* C6H4Br5Mo2S4 (R-3): r²SCAN+rVV10 net magnetization 0.00 μB/atom
* Pd2VTe6 (C2/m): r²SCAN+rVV10 net magnetization 0.00 μB/atom
* Sr5Ge2Bi (I4/mcm): r2SCAN meta-GGA net magnetization 0.00 μB/atom
* YAlIrO6 (P-31c): r2SCAN meta-GGA net magnetization 0.00 μB/atom
* La6As2N (P21/c): r²SCAN+rVV10 net magnetization 0.00 μB/atom
* Ba6AgBi2I3 (C2/m): r²SCAN+rVV10 net magnetization 0.00 μB/atom
* BaRh(SO4)2 (P-1): r2SCAN meta-GGA net magnetization 0.00 μB/atom
* UICl3 (C2/m): r²SCAN+rVV10 net magnetization 0.00 μB/atom
* Sc5Nb2C5 (C2/m): r2SCAN meta-GGA net magnetization 0.00 μB/atom
* BaZn (Cmcm): r2SCAN meta-GGA net magnetization 0.00 μB/atom
* Na4PtO4 (C2/m): r2SCAN meta-GGA net magnetization 0.00 μB/atom
* Ca8ZnIn2 (Immm): r2SCAN meta-GGA net magnetization 0.00 μB/atom
* BaCa2Cu (P4/mmm): r2SCAN meta-GGA net magnetization 0.00 μB/atom
* Sc3PtN (Cmcm): r2SCAN meta-GGA net magnetization 0.00 μB/atom
* Ba3Sr2Bi3 (P63/mcm): r²SCAN+rVV10 net magnetization 0.00 μB/atom
* Rb8I3Cl4 (C2/m): r²SCAN+rVV10 net magnetization 0.00 μB/atom